PBEsol ΔSCF on r2SCAN geometries run on wurtzite gallium(III) nitride in P63mc, Li interstitial complexed with a B atom occupying a Ga lattice site, charge +1, atom: Li with 5 N at 1.87 to 2.29 Å, 1 B at 2.11 Å and 5 Ga at 2.25 to 2.54 Å, part of the defect (remark: such values missed their lab check, which had only other elements) finished: core-level Li 1s binding-energy shift (relative to Li on Ga's site at charge -2) = 3.55 eV
PBEsol run on ruthenium metal (Ru) in P63/mmc, gallium atoms randomly occupying ruthenium lattice sites, N_defects/N_sites = 12.0/100 finished: typical distance from Ga to the nearest Ga = 2.75 Å, typical distance from Ga to the nearest Ru = 2.62 Å, typical distance from Ru to the nearest Ru = 2.60 Å
HISS run on rutile titania, Hg atom occupying a Ti lattice site, μ_tot(q = 0) = 0 μB, μ_tot(q = -1) = 1 μB, q = -1 in a metastable atomic configuration (remark: one charge is never the lowest (negative U); the carrier changes its orbital on the way; depends on the cell's size; the host also self-traps holes; from an extrapolated curve; such barriers missed their lab check, and real ones can be far lower) finished: classical capture barrier from the configuration-coordinate curves (hole capture at charge -1) = 1.14 eV, Marcus capture barrier (hole capture at charge -1) = 1.36 eV
ωB97M-V//ωB97X-D3(BJ) run on gas-phase dissociative electron attachment e⁻ + Si(OMe)3(dmae) → Si(OMe)2(dmae)⁻ (rearranged) + OCH3, dmae: 2-dimethylaminoethoxo (remark: not checked against measurements) finished: thermochemical threshold energy at 0 K = 3.79 eV
r2SCAN run on tantalum mononitride (TaN) in P-62m, Co interstitial (remark: not checked against measurements; may not be converged with the cell's size) finished: solution energy (against bulk Co) = 5.70 eV
r2SCAN run on gallium zinc oxide (amorphous, 1 Ga per 5 Zn), O atom (bonded to 4 Zn; 2.95 Å from the defect) at interstitial H (charge +1; as a hydroxyl; nearest metals Zn at 2.3 Å, Zn at 2.5 Å, Zn at 2.5 Å, Zn at 2.6 Å and Zn at 2.7 Å) (remark: not checked against measurements; a learned potential made the glass; without the cell's charged background, about 0.2 eV higher per unit of positive charge; with the core hole its sign may differ) finished: initial-state O 1s binding-energy shift (relative to its element's mean in the defect-free film) = 0.77 eV, initial-state O 1s binding-energy shift (relative to the same atom without the defect) = 0.20 eV
optB88-vdW//rev-vdW-DF2 run on the reaction H2O2* → 2 OH* on Mo(110) precovered with 10.7 O per nm², 1.12 nm² cell (remark: the same calculation in rev-vdW-DF2 missed its lab check on clean surfaces' barriers; the layer has a lower arrangement that the search missed; any barrier to entering the layer is left out; no saddle, as the path falls straight to the products; the top lies below the separated reactants or products) finished: energy of the proposed path's top relative to the gas-phase reactant = -0.97 eV
harmonic transition-state theory on RPBE//rev-vdW-DF2 run on elementary step WCl6* → WCl5* + Cl* on Si-terminated WSi2(112) (tetragonal phase) at an initial Cl* coverage of 6.4 nm⁻², simulation cell of 1.24 nm² in the surface plane (remark: the layer has a lower arrangement that the search missed; the barrier may be too high, as the path starts above the reactants' lowest state; the surface itself rearranges; the layer rearranges into a higher form than its reference, and a lower one may exist; may include a further rebuilding of the surface; any barrier to entering the layer is left out; may be too fast, as any rise to the separated fragments isn't counted) finished: log10 of the reaction probability per collision from the gas (300 °C, if the layer doesn't block it) = -16.6
ωB97X-D3(BJ) run on gaseous Pt(CO)2(NMe3)⁺, doublet, cation of: dicarbonyl(trimethylamine)platinum finished: shortest Pt-C distance (center to ligand) = 1.932 Å, longest Pt-C distance (center to ligand) = 1.988 Å, Pt-N distance = 2.124 Å, C-Pt-C angle = 99 degrees, smallest C-Pt-N angle = 98 degrees, largest C-Pt-N angle = 163 degrees
r2SCAN run on AlAs (F-43m) with C on 6.25% of the As sites (1.4×10²¹ cm⁻³), periodic array of neutral dopants, at the undoped r2SCAN lattice, no spin-orbit coupling (remark: the same calculation in HSE06 missed its lab check) finished: optical effective mass of the holes = 0.583 m_e, unscreened plasma energy = 1.80 eV
HSE06 run on sapphire (aluminium oxide), oxygen divacancy, total spin moment of 1 μB in the +1 charge state and 0 μB in the 0 charge state finished: mass-weighted displacement ΔQ between the charge states (+1/0) = 1.56 amu^½ Å, largest displacement of an atom between the charge states (+1/0) = 0.15 Å
r2SCAN run on CoAl in Pm-3m, in tension along [211], other stresses relaxed (remark: run without spin, though a magnetic state lies lower at the highest stress) finished: transverse strain (along [01-1], at 15% tensile strain) = -5.2 %, transverse strain (along [01-1], at 17.5% tensile strain) = -6.5 %, transverse strain (along [01-1], at 20% tensile strain) = -7.9 %, transverse strain (along [01-1], at 22.5% tensile strain) = -9.4 %
r2SCAN+rVV10 run on bare diamond(100) with an (2×1) reconstruction of symmetric dimers, C atom (bonded to H and 2 C, and to C of the surface) of intact adsorbed acetylacetone (enol), adsorbed at a surface density of 0.99 × 10¹⁴ per cm² (remark: at best metastable, as a reacted form is lower) finished: bond length C-H = 1.09 Å, bond length C-C = 1.57 Å, bond length C-C (to the surface) = 1.59 Å, height above the adsorbate-free surface's top heavy atom = 1.6 Å
r2SCAN+rVV10//rev-vdW-DF2 run on atomic Cl adsorbed on Si-terminated NiSi2(111) precovered with 1.7 PF3 per nm², 1.15 nm² cell (remark: the same calculation in rev-vdW-DF2 missed its lab check on clean surfaces; an adsorbed state may be short-lived) finished: adsorption energy (negative if bound) = -3.75 eV, change in adsorption energy from the clean surface (positive if weaker) = -0.08 eV
HSE06 on r2SCAN geometries run on amorphous In-Zn oxide (In:Zn = 1:1), Zn atom (bonded to 4 O; 3.45 Å from the defect) at interstitial H (charge +1; as a hydroxyl; nearest metals In at 2.6 Å, In at 2.7 Å, In at 2.7 Å, In at 2.8 Å and In at 2.9 Å) (remark: such values missed their lab check; a learned potential made the glass) finished: quadrupole coupling C_Q of ⁶⁷Zn = 18.1 MHz
PBEsol on r2SCAN geometries run on an extra Ti atom in amorphous HfAl2O5, charge +2, Fermi level at mid-gap, mean over cells' lowest sites (remark: not checked against measurements; a learned potential made the glass; the glass settled further in some cells; this method may prefer other sites) finished: solution energy (against bulk Ti) = -1.01 eV, solution energy (against a free Ti atom) = -6.83 eV
r2SCAN run on amorphous In-Zn oxide (In:Zn = 5:1), Zn atom (neighbours O at 1.91, 1.93, 1.93 and 2.04 Å; nearest metal In at 2.76 Å), defect-free, quenched sample 4 (remark: not checked against measurements; a learned potential made the glass) finished: initial-state Zn 1s binding-energy shift (relative to its element's mean in the defect-free film) = 0.04 eV
r2SCAN-D4/SMD//B3LYP-D4 run on aqueous-phase oxidation of InCl2(H2O)-SbH2 (a model cluster for InSb) with Br2 at the In-Sb bond, +3 explicit H2O, 1 M etchant, 1-step oxidation, alternative to the lowest route found (remark: this method missed its lab check; the metal has fewer neighbors than in many solids, so may react far more easily than its film; the metal may hold too few waters; ωB97M-V's barriers on metals are below measured ones) finished: Gibbs energy barrier at 25 °C (largest rise from the reactants or any minimum reached first) = 12.9 kJ/mol
r2SCAN run on gallium zinc oxide (amorphous, 1 Ga per 1 Zn), O atom (bonded to 2 Ga and 1 Zn; 3.09 Å from the defect) at an O vacancy holding one H (charge +1; as H on metal; the missing O was bonded to 1 Ga and 3 Zn; nearest metals Zn at 1.9 Å, Zn at 1.9 Å, Ga at 2.0 Å, Zn at 2.4 Å and Zn at 3.7 Å) (remark: not checked against measurements; a learned potential made the glass; without the cell's charged background, about 0.2 eV higher per unit of positive charge; with the core hole its sign may differ) finished: initial-state O 1s binding-energy shift (relative to its element's mean in the defect-free film) = 0.20 eV, initial-state O 1s binding-energy shift (relative to the same atom without the defect) = 0.23 eV
HISS run on diamond cubic Si in Fd-3m, Au on Si's site next to Sn on Si's site, net spin 1 μB at charge 0 and 0 μB at charge -1 (remark: this method missed its lab check) finished: transition level above valence band (0/-1) = 0.93 eV, transition level below conduction band (0/-1) = 0.49 eV
r2SCAN-D4/SMD//B3LYP-D4 run on aqueous oxidation of the Si-Si bond of SiF3-SiH2BH3⁻ (a cluster model of boron-doped silicon) by H2O2, 3 additional explicit water molecules, 1 M etchant, stepwise oxidation (remark: this method missed its lab check) finished: Gibbs energy barrier at 25 °C (largest rise from the reactants or any minimum reached first) = 47.9 kJ/mol, log10 of the Eyring rate per bond in s⁻¹ (25 °C, 1 mol/L of etchant) = 4.4
r2SCAN run on monoclinic HfO2 in P21/c, Sc on Hf's site next to interstitial Cu, charge -2 (remark: such values missed their lab check) finished: initial-state O 1s binding-energy shift from the perfect crystal (one atom 5.5 Å from the defect's centre) = -0.58 eV
r2SCAN run on V_O+NH near the interface of amorphous SiO2 on amorphous InGaZnO4, 0.3 Å into the a-SiO2 from interface 1 (remark: one site in one model; a nearby site is lower; a lower state of another sort isn't counted; not checked against measurements) finished: binding energy (positive if bound) relative to a free NH radical (Fermi level at the CBM of amorphous InGaZnO4) = 5.69 eV
RPBE on rescaled r2SCAN geometries run on ZrSi2 in Cmcm, interstitial Cl, another low site, Cl takes a site of Si and pushes that atom out, Cl next to 2 Zr and 7 Si, host Si displaced off the lattice sites, 0.58 Å from the nearest ideal Si site (remark: not checked against measurements) finished: relative energy (above r2SCAN's most stable site, which has Cl next to 2 Zr and 7 Si, host Si displaced off the lattice sites; without zero-point energy) = 0.04 eV
transition-state theory on RPBE//r2SCAN+rVV10 run on In-adatom-stabilized clean InN(000-1)-(2×2) surface, reaction NH3(g) → NH2* + H* (dissociative adsorption; NH2 goes to the In adatom and H to the N rest atom) at an adatom and the nearest rest atom (bare In and bare N), 1.30 nm² slab cell (remark: r2SCAN+rVV10 missed its lab check on barriers) finished: log10 of the rate constant of crossing the barrier in s⁻¹ (from the adsorbed state, 400 °C) = 12.1, log10 of the rate constant of crossing the barrier in s⁻¹ (from the adsorbed state, 550 °C) = 12.2, log10 of the rate constant of crossing the barrier in s⁻¹ (from the adsorbed state, 700 °C) = 12.3
r2SCAN run on Sn in I41/amd, white-tin-type structure, in tension along [001], other stresses relaxed (remark: past the first instability in r2SCAN) finished: distance between the Sn-Sn neighbours that the load stretches most (at 5% tensile strain) = 3.351 Å, distance between the Sn-Sn neighbours that the load stretches most (at 7.5% tensile strain) = 3.431 Å, distance between the Sn-Sn neighbours that the load stretches most (at 10% tensile strain) = 3.511 Å, distance between the Sn-Sn neighbours that the load stretches most (at 12.5% tensile strain) = 3.591 Å, distance between the Sn-Sn neighbours that the load stretches most (at 15% tensile strain) = 3.670 Å, distance between the Sn-Sn neighbours that the load stretches most (at 17.5% tensile strain) = 3.750 Å
BEEF-vdW on rev-vdW-DF2 geometries run on uncoated hexagonal La2O3 (0001), ordered monolayer of the alcohol C8H18O (R-OH → RO* + H*, R = octyl, H* on a surface anion), 4.99 molecules per square nanometre, with 2 in the computational cell (remark: not checked against measurements; includes a rearrangement of the surface) finished: reaction energy per molecule (from the uncoated surface and the gas, negative if favourable) = -0.89 eV
r2SCAN run on amorphous In-Ga oxide (In:Ga = 1:5), O atom (bonded to 3 Ga; 3.80 Å from the defect) at an O vacancy holding one H (charge +1; as H on metal; the missing O was bonded to 3 Ga; nearest metals Ga at 2.0 Å, Ga at 2.1 Å, Ga at 2.2 Å, In at 3.5 Å and In at 3.7 Å) (remark: not checked against measurements; a learned potential made the glass; without the cell's charged background, about 0.2 eV higher per unit of positive charge; with the core hole its sign may differ) finished: initial-state O 1s binding-energy shift (relative to its element's mean in the defect-free film) = 0.51 eV, initial-state O 1s binding-energy shift (relative to the same atom without the defect) = 0.07 eV
r2SCAN run on HfSiO4 in I41/amd, interstitial Al, in the lowest form on its migration path (remark: a rival form or path lies close; not checked against measurements) finished: lowest principal value of the elastic dipole (positive if it expands the crystal) (charge +1, Fermi level at the valence band top) = 15.3 eV, middle principal value of the elastic dipole (positive if it expands the crystal) (charge +1, Fermi level at the valence band top) = 16.9 eV, highest principal value of the elastic dipole (positive if it expands the crystal) (charge +1, Fermi level at the valence band top) = 24.4 eV
r2SCAN molecular dynamics run on reconstructed OH-terminated amorphous InGaZnO4 after addition of HF at 5.2 per nm², recoil ejection of F from the surface, 1.16 nm² slab at 0 K, F launched along the outward normal from 0.69 Å below the top atom, 1 bond to substrate Zn (remark: not checked against measurements; the fragment may still share charge with the slab where its flight was stopped; a learned potential made the glass) finished: threshold recoil energy = 6.25 eV, ratio of the threshold recoil energy to the frozen-atom removal energy = 1.03
HSE06 run on zinc-blende InP in F-43m, Pd on In's site, in its lowest form at each charge (remark: the spin is unsure) finished: relaxation volume (charge -1, Fermi level at the valence band top) = -12.5 Å³, relaxation volume (charge -1, Fermi level at the conduction band bottom) = -26.7 Å³, slope of the formation energy with tensile biaxial strain in the (001) plane (charge -1, Fermi level at the valence band top, minimum over orientations) = 13 meV/%, slope of the formation energy with tensile biaxial strain in the (001) plane (charge -1, Fermi level at the valence band top, maximum over orientations) = 69 meV/%, slope of the formation energy with tensile strain under uniaxial stress along [110] (charge -1, Fermi level at the valence band top, minimum over orientations) = -28 meV/%, slope of the formation energy with tensile strain under uniaxial stress along [110] (charge -1, Fermi level at the valence band top, maximum over orientations) = 41 meV/%
PBEsol on r2SCAN geometries run on titanium monosilicide (TiSi) in Pnma, vacancy-assisted Ni migration, Ti-site substitution plus Ti vacancy, b < c < a cell convention, element-rich limits at the elemental phases or spontaneous vacancy onset, ignoring other compounds (remark: the same calculation in r2SCAN missed its lab check; diffusion in real samples may be far faster) finished: activation energy of diffusion with equilibrium vacancies (Ti-rich) = 6.31 eV, activation energy of diffusion with equilibrium vacancies (Si-rich) = 4.60 eV